Relaxed structures from a DFT study of interstitial Al in SiC (P63mc); 4H polytype

They can include metastable forms, forms that only their symmetry keeps from distorting, and reference structures, such as a clean host or a free molecule. Many lattices were held, and may come from another functional.

A supercell with the defect (1 Al, 36 C and 36 Si atoms, charge +1), relaxed in r2SCAN:
73
Lattice="9.228 0 0 4.614 7.9917 0 0 0 10.0714" pbc="T T T"
Si 1.546 2.671 0.023
Si 7.659 2.682 0.02
Si 9.222 5.355 0.03
Si 4.612 7.981 0.023
Si 7.699 7.987 0.021
Si 10.74 7.983 0.03
C 1.554 2.663 1.892
C 4.626 2.665 1.871
C 7.698 2.66 1.902
C 3.078 5.327 1.865
C 6.157 5.317 1.871
C 9.231 5.335 1.896
C 4.623 7.979 1.892
C 7.701 7.986 1.896
C 10.762 7.985 1.896
Si 3.107 1.77 2.506
Si 6.159 1.771 2.514
Si 9.242 1.768 2.508
Si 4.614 4.44 2.502
Si 7.698 4.437 2.514
Si 10.773 4.449 2.495
Si 6.173 7.08 2.506
Si 9.235 7.1 2.537
Si 12.3 7.094 2.495
C 9.415 1.668 4.34
C 6.124 1.723 4.382
C 3.165 1.76 4.394
C 10.781 4.447 4.39
C 4.593 4.452 4.384
C 7.721 4.493 4.382
C 6.21 7.037 4.394
C 9.253 7.089 4.429
C 12.305 7.088 4.39
Si 1.688 2.683 4.881
Si 4.673 7.854 4.881
Si 3.083 5.324 5.018
Si 9.238 5.316 5.031
Si 7.713 7.979 5.024
Si 10.781 7.989 5.031
Si 4.662 2.696 5.062
Si 6.148 5.273 5.062
Si 7.112 2.997 5.231
Al 9.101 1.85 6.137
C 6.125 0.003 6.929
C 9.203 0.043 6.894
C 4.545 2.648 6.945
C 10.718 2.665 6.893
C 9.212 5.349 6.929
C 12.285 5.34 6.913
C 6.132 5.396 6.945
C 7.694 7.989 6.916
C 7.692 2.663 7.063
Si 6.085 3.591 7.47
Si 1.606 0.849 7.621
Si 4.588 0.897 7.57
Si 3.059 3.562 7.556
Si 4.596 6.225 7.557
Si 7.669 6.234 7.57
Si 10.752 6.224 7.563
Si 7.581 0.832 7.685
Si 9.222 3.675 7.685
C 3.057 3.558 9.436
C 6.136 3.561 9.417
C 4.599 6.228 9.437
C 10.755 6.222 9.447
C 1.536 0.889 9.472
C 4.608 0.889 9.455
C 7.676 0.882 9.509
C 9.226 3.568 9.509
C 7.686 6.221 9.455
Si 4.615 2.674 10.059
Si 6.143 5.322 10.059
Si 12.293 5.334 10.063

A supercell with the defect (1 Al, 128 C and 128 Si atoms, charge +1), relaxed in r2SCAN:
257
Lattice="12.304 0 0 6.152 10.6556 0 0 0 20.1428" pbc="T T T"
Si 10.775 2.657 0.001
C 1.562 2.66 1.874
C 4.636 2.662 1.872
C 7.704 2.66 1.883
C 10.784 2.652 1.9
C 3.089 5.326 1.875
C 6.158 5.324 1.872
C 9.238 5.316 1.883
C 12.313 5.325 1.875
C 4.622 7.981 1.875
C 7.702 7.972 1.873
C 10.775 7.982 1.887
C 13.85 7.987 1.885
C 6.167 10.637 1.875
C 9.247 10.644 1.873
C 15.387 10.648 1.875
C 12.316 10.652 1.888
Si 3.113 1.764 2.48
Si 6.171 1.774 2.52
Si 9.24 1.767 2.51
Si 12.332 1.762 2.493
Si 4.627 4.437 2.505
Si 7.693 4.438 2.51
Si 10.781 4.434 2.511
Si 13.855 4.446 2.483
Si 6.161 7.095 2.504
Si 9.24 7.089 2.519
Si 12.314 7.097 2.513
Si 15.388 7.1 2.506
Si 7.719 9.742 2.48
Si 10.785 9.757 2.511
Si 13.853 9.763 2.513
Si 16.92 9.755 2.482
C 12.525 1.655 4.328
C 9.179 1.73 4.385
C 3.177 1.752 4.378
C 6.171 1.777 4.414
C 4.62 4.439 4.406
C 7.665 4.455 4.394
C 10.786 4.507 4.389
C 13.865 4.45 4.386
C 6.158 7.103 4.406
C 9.241 7.089 4.411
C 12.32 7.095 4.413
C 15.387 7.103 4.405
C 7.76 9.695 4.381
C 16.923 9.749 4.386
C 10.793 9.755 4.409
C 13.86 9.762 4.414
Si 1.701 2.682 4.874
Si 6.217 10.513 4.874
Si 6.169 0.004 5.031
Si 4.663 2.664 5.026
Si 3.092 5.334 5.024
Si 6.149 5.33 5.028
Si 12.315 5.324 5.028
Si 7.716 7.949 5.024
Si 4.617 7.976 5.023
Si 10.773 7.977 5.03
Si 13.847 7.991 5.031
Si 9.263 10.636 5.015
Si 15.39 10.653 5.028
Si 7.693 2.691 5.065
Si 9.207 5.312 5.066
Si 10.155 3.016 5.244
Al 12.171 1.857 6.12
C 12.288 0.04 6.887
C 4.589 2.666 6.918
C 13.802 2.659 6.889
C 6.141 5.333 6.925
C 15.366 5.334 6.917
C 12.295 5.357 6.931
C 7.678 8.012 6.916
C 10.766 8.001 6.922
C 13.836 7.997 6.922
C 16.907 8.004 6.916
C 9.239 10.65 6.914
C 12.296 10.652 6.922
C 15.351 10.654 6.931
C 7.623 2.649 6.954
C 9.212 5.396 6.956
C 10.775 2.667 7.066
Si 3.075 3.566 7.543
Si 9.158 3.594 7.473
Si 6.139 8.872 7.544
Si 1.607 0.848 7.616
Si 4.622 0.891 7.556
Si 7.649 0.894 7.574
Si 6.119 3.556 7.574
Si 4.607 6.218 7.556
Si 7.67 6.237 7.573
Si 10.742 6.246 7.575
Si 13.841 6.237 7.563
Si 9.229 8.871 7.557
Si 12.296 8.884 7.556
Si 15.36 8.872 7.563
Si 10.657 0.83 7.681
Si 12.299 3.679 7.685
C 4.604 0.89 9.449
C 3.055 3.551 9.435
C 9.2 3.563 9.428
C 4.599 6.221 9.448
C 6.14 8.894 9.435
C 9.219 8.882 9.449
C 1.53 0.889 9.469
C 7.678 0.888 9.463
C 10.746 0.882 9.508
C 6.129 3.561 9.46
C 12.296 3.569 9.51
C 7.668 6.226 9.459
C 10.758 6.221 9.463
C 13.831 6.221 9.454
C 12.294 8.882 9.45
C 15.367 8.883 9.454
Si 6.143 0.001 10.083
Si 4.603 2.667 10.078
Si 7.678 2.676 10.075
Si 10.724 2.686 10.092
Si 13.842 2.671 10.101
Si 6.137 5.334 10.084
Si 9.211 5.328 10.074
Si 15.369 5.334 10.076
Si 12.295 5.359 10.112
Si 7.681 7.997 10.078
Si 10.759 7.997 10.083
Si 13.83 7.998 10.083
Si 16.906 7.995 10.076
Si 15.347 10.647 10.111
Si 18.448 10.65 10.101
Si 9.234 10.65 10.092
C 3.071 0.002 11.968
C 6.144 0.002 11.966
C 9.217 0 11.98
C 12.3 0.002 11.971
C 4.603 2.666 11.961
C 7.681 2.668 11.963
C 10.754 2.67 11.969
C 13.837 2.666 11.971
C 6.143 5.332 11.965
C 9.22 5.333 11.962
C 12.298 5.337 11.981
C 15.373 5.329 11.959
C 7.682 7.999 11.961
C 10.76 7.997 11.966
C 13.835 7.995 11.965
C 16.914 7.996 11.959
Si 3.074 1.778 12.602
Si 6.146 1.78 12.595
Si 9.216 1.782 12.602
Si 12.296 1.782 12.6
Si 4.609 4.443 12.595
Si 7.684 4.444 12.595
Si 10.756 4.448 12.602
Si 13.839 4.446 12.602
Si 6.148 7.107 12.595
Si 9.222 7.107 12.595
Si 12.299 7.113 12.606
Si 15.376 7.107 12.593
Si 7.688 9.769 12.602
Si 10.763 9.77 12.602
Si 13.832 9.769 12.605
Si 16.912 9.768 12.602
C 3.076 1.778 14.488
C 6.152 1.778 14.485
C 9.227 1.779 14.489
C 12.303 1.779 14.487
C 4.614 4.442 14.484
C 7.69 4.442 14.485
C 10.766 4.443 14.489
C 13.843 4.442 14.488
C 6.152 7.107 14.484
C 9.228 7.107 14.485
C 12.304 7.108 14.491
C 15.38 7.106 14.483
C 7.691 9.77 14.488
C 10.766 9.77 14.489
C 13.841 9.77 14.491
C 16.919 9.77 14.488
Si 0 0.001 15.111
Si 3.077 0.001 15.112
Si 6.151 0.002 15.112
Si 9.227 0.002 15.112
Si 1.538 2.665 15.111
Si 4.615 2.665 15.109
Si 7.689 2.666 15.11
Si 10.765 2.666 15.112
Si 3.077 5.329 15.109
Si 6.152 5.329 15.107
Si 9.227 5.329 15.11
Si 12.303 5.33 15.112
Si 4.614 7.992 15.109
Si 7.69 7.992 15.109
Si 10.765 7.993 15.112
Si 13.842 7.993 15.112
C 1.541 2.662 16.995
C 4.618 2.662 16.993
C 7.694 2.663 16.994
C 10.77 2.662 16.996
C 3.079 5.327 16.992
C 6.155 5.326 16.99
C 9.231 5.325 16.994
C 12.307 5.326 16.996
C 4.616 7.99 16.992
C 7.693 7.989 16.993
C 10.769 7.99 16.996
C 13.845 7.99 16.995
C 6.155 10.654 16.995
C 9.232 10.653 16.996
C 12.307 10.654 16.996
C 15.383 10.654 16.996
Si 1.542 0.885 17.622
Si 4.618 0.886 17.623
Si 7.692 0.886 17.624
Si 10.769 0.886 17.625
Si 6.156 3.55 17.621
Si 9.232 3.548 17.626
Si 12.307 3.549 17.625
Si 3.081 3.55 17.62
Si 4.617 6.213 17.618
Si 7.693 6.211 17.621
Si 10.768 6.213 17.624
Si 13.845 6.214 17.623
Si 6.155 8.875 17.62
Si 9.231 8.875 17.623
Si 12.306 8.877 17.625
Si 15.382 8.876 17.623
C 1.545 0.881 19.515
C 4.622 0.883 19.515
C 7.695 0.883 19.516
C 10.772 0.881 19.519
C 3.085 3.548 19.511
C 6.161 3.547 19.511
C 9.237 3.544 19.52
C 12.311 3.545 19.518
C 4.619 6.21 19.508
C 7.696 6.206 19.511
C 10.77 6.21 19.516
C 13.847 6.211 19.515
C 6.158 8.869 19.511
C 9.234 8.871 19.515
C 12.308 8.874 19.519
C 15.384 8.873 19.514
Si 1.551 2.66 20.128
Si 4.627 2.662 20.129
Si 7.698 2.66 20.139
Si 3.085 5.325 20.129
Si 6.157 5.323 20.13
Si 9.234 5.32 20.139
Si 12.31 5.325 20.131
Si 4.62 7.983 20.129
Si 7.697 7.979 20.129
Si 10.772 7.984 20.139
Si 13.847 7.987 20.137
Si 6.16 10.644 20.128
Si 9.239 10.648 20.127
Si 15.384 10.649 20.131
Si 12.312 10.651 20.14

A supercell with the defect (1 Al, 36 C and 36 Si atoms, charge +1), relaxed in HSE06 with r2SCAN's correction to the forces for the k-mesh:
73
Lattice="9.2062 0 0 4.6031 7.9728 0 0 0 10.0483" pbc="T T T"
Si 1.542 2.661 0.023
Si 7.64 2.672 0.018
Si 9.2 5.338 0.03
Si 4.601 7.958 0.023
Si 7.68 7.964 0.02
Si 10.714 7.96 0.03
C 1.553 2.654 1.888
C 4.617 2.657 1.866
C 7.681 2.652 1.896
C 3.073 5.311 1.86
C 6.145 5.302 1.866
C 9.212 5.32 1.892
C 4.615 7.958 1.888
C 7.685 7.964 1.89
C 10.739 7.964 1.891
Si 3.105 1.766 2.499
Si 6.149 1.767 2.508
Si 9.224 1.765 2.501
Si 4.609 4.429 2.496
Si 7.684 4.426 2.508
Si 10.753 4.438 2.489
Si 6.163 7.064 2.499
Si 9.219 7.083 2.531
Si 12.276 7.077 2.489
C 9.401 1.67 4.329
C 6.118 1.723 4.372
C 3.166 1.758 4.382
C 4.593 4.444 4.374
C 10.765 4.441 4.38
C 7.712 4.485 4.373
C 6.207 7.024 4.382
C 9.241 7.076 4.419
C 12.285 7.075 4.379
Si 1.69 2.677 4.868
Si 4.669 7.837 4.868
Si 4.652 2.688 5.049
Si 3.083 5.313 5.007
Si 6.14 5.266 5.048
Si 9.223 5.304 5.019
Si 7.701 7.961 5.011
Si 10.763 7.972 5.019
Si 7.097 2.994 5.221
Al 9.079 1.845 6.12
C 6.114 0.001 6.912
C 9.184 0.04 6.877
C 4.538 2.639 6.928
C 10.696 2.657 6.876
C 9.195 5.335 6.912
C 12.259 5.325 6.896
C 6.122 5.381 6.927
C 7.679 7.969 6.899
C 7.676 2.656 7.048
Si 3.052 3.55 7.537
Si 6.07 3.579 7.456
Si 4.586 6.207 7.538
Si 10.727 6.205 7.545
Si 1.602 0.844 7.603
Si 4.578 0.89 7.552
Si 7.653 6.215 7.552
Si 7.564 0.826 7.667
Si 9.202 3.662 7.668
C 1.529 0.88 9.45
C 4.594 0.88 9.432
C 3.046 3.542 9.413
C 6.117 3.546 9.394
C 4.585 6.207 9.414
C 7.664 6.199 9.432
C 10.726 6.2 9.425
C 7.655 0.873 9.488
C 9.201 3.552 9.488
Si 4.603 2.664 10.035
Si 6.128 5.306 10.035
Si 12.263 5.317 10.038

A supercell with the defect (1 Al, 36 C and 36 Si atoms, charge +1), relaxed in PBEsol with r2SCAN's correction to the forces for the k-mesh:
73
Lattice="9.2371 0 0 4.6185 7.9995 0 0 0 10.0796" pbc="T T T"
Si 1.546 2.67 0.021
Si 7.664 2.68 0.019
Si 9.229 5.357 0.029
Si 4.614 7.984 0.021
Si 7.704 7.99 0.018
Si 10.748 7.986 0.029
C 1.557 2.664 1.894
C 4.632 2.665 1.873
C 7.705 2.661 1.903
C 3.084 5.329 1.866
C 6.164 5.321 1.872
C 9.242 5.34 1.898
C 4.629 7.985 1.894
C 7.71 7.992 1.895
C 10.774 7.991 1.897
Si 3.112 1.772 2.507
Si 6.168 1.773 2.514
Si 9.255 1.771 2.506
Si 4.624 4.444 2.504
Si 7.71 4.443 2.514
Si 10.788 4.454 2.497
Si 6.183 7.09 2.506
Si 9.248 7.108 2.54
Si 12.317 7.1 2.497
C 9.427 1.681 4.343
C 6.138 1.73 4.386
C 3.177 1.763 4.395
C 4.614 4.457 4.39
C 7.738 4.504 4.385
C 10.802 4.459 4.393
C 6.23 7.052 4.394
C 9.273 7.102 4.433
C 12.325 7.098 4.392
Si 1.697 2.691 4.888
Si 4.68 7.86 4.889
Si 3.096 5.331 5.025
Si 9.257 5.324 5.036
Si 7.729 7.989 5.028
Si 10.8 7.998 5.037
Si 4.665 2.694 5.061
Si 6.162 5.291 5.06
Si 7.154 2.987 5.221
Al 9.114 1.848 6.15
C 9.215 0.036 6.898
C 4.562 2.651 6.947
C 10.736 2.667 6.896
C 12.302 5.343 6.919
C 6.144 5.391 6.945
C 9.226 5.354 6.932
C 7.707 7.994 6.919
C 10.751 7.998 6.933
C 7.692 2.672 7.067
Si 6.092 3.591 7.5
Si 1.609 0.844 7.627
Si 4.594 0.893 7.575
Si 3.063 3.561 7.559
Si 4.603 6.227 7.558
Si 7.678 6.234 7.574
Si 10.764 6.224 7.569
Si 7.588 0.827 7.69
Si 9.232 3.676 7.692
C 3.056 3.552 9.442
C 6.135 3.558 9.429
C 4.598 6.226 9.442
C 1.532 0.883 9.481
C 4.608 0.882 9.461
C 7.678 0.876 9.519
C 9.228 3.563 9.52
C 7.688 6.219 9.46
C 10.761 6.219 9.454
Si 4.614 2.671 10.068
Si 6.146 5.326 10.068
Si 12.303 5.334 10.069
